{"compound": "monoclinic Sc2MnNbO7", "space_group": "Cm", "method": "PET-OMat-S (machine-learned potential)", "average volume per atom [Å^3/atom]": 14.1}